First-principles data

Q: What does r2SCAN give for a C substitutional on As (CAs) (site 1 of 3) in Nb2AsP (C2) (12.5% C doping)?
A: The theoretical electronic gap between occupied and empty levels is 0.000 eV.

Task: estimate the rMS-RPBEl result for a slab cut parallel to the (010) plane of RuPdO4 (ruthenium palladium oxide) (film thickness ca. 10 Å, Miller indices {110} referred to the underlying tetragonal lattice).
Answer: DOS within ~0.2 eV of EF 0.931 states/eV per atom

Task: estimate the HSE06 result for MgHgGa2Al2S6Se2 (P1) (remark: doubtful).
Answer: harmonic mean of the directional hole effective masses 0.578 m₀

Task: estimate the r2SCAN result for Sn2Mo2S7Te (Cm).
Answer: length of lattice vector a 12.86 Å, cell length b 7.000 Å and lattice parameter c 7.548 Å

Q: What does PBEsol give for KLiSeO4 (Imm2)?
A: The me* is 0.67 m₀.

Task: estimate the rVV10 result for an isolated sheet of TeSe2 (C2) (2 ML).
Answer: ionization potential 5.3 eV

Task: estimate the PBEsol result for the intermetallic Ca6AgGa5 (100) surface (Cmmm) (film 7.7 angstroms in thickness).
Answer: nearest-neighbor distance averaged over all atoms 3.082 Å, slab thickness between the outermost nuclei 5.266 Å and shortest interatomic distance 2.979 Å

Task: estimate the LDA result for intermetallic Y3Ru2Au (P4/mmm).
Answer: DOS within ~0.4 eV of EF 0.528 states/eV per atom

Task: estimate the r2SCAN result for a neutral missing Zn atom (VZn) (site 1 of 2) in intermetallic Pd12Zn3Bi (P4/mmm) (supercell of 32 atoms).
Answer: avg. 1NN radial relaxation around the defect (+ outward, − inward) -0.022 Å and maximum displacement of a host atom from its unrelaxed position 0.052 Å

Q: What does PBEsol give for intermetallic Ni6Ga8Al (R-3)?
A: The elastic constant C33 is 313.8 GPa, the elastic constant C44 is 69.90 GPa, the Poisson's ratio (Hill) is 0.272, the polycrystalline longitudinal elastic wave velocity vl is 5.657 km s⁻¹, the vt (polycrystal) is 3.166 km s⁻¹ and the θD from elastic constants is 440.8 K.

Task: estimate the HSE06 result for intermetallic LaRhSn2 (C2/m).
Answer: DOS within ~0.4 eV of EF 0.347 states/eV per atom

Task: estimate the OFR2 result for a neutral Al vacancy (site 3 of 3) in Sc3InAl3N7 (Cm) (42-atom cell) (remark: doubtful: the moment doesn't fit the electron count, so bands are partly filled on this k-mesh).
Answer: total magnetization of the cell 2.085 μB and largest local spin magnetic moment μ_spin 0.251 μB

Q: What does LDA give for intermetallic Ni3Ag5Au4In4 (P-43m)?
A: The DOS within ~0.4 eV of EF is 0.418 states/eV per atom.

Q: What does HSE06 give for intermetallic CaSn2 (R-3m)?
A: The theoretical band gap Eg is 0.0 eV.

Task: estimate the N12-SX result for the (110) surface of NaO (Cmce) (10.7 Å film).
Answer: theoretical band gap Eg 3.1 eV

Task: estimate the TM result for NiPdF10 (nickel palladium fluoride) (P-1).
Answer: magnetic moment 0.3 μB per atom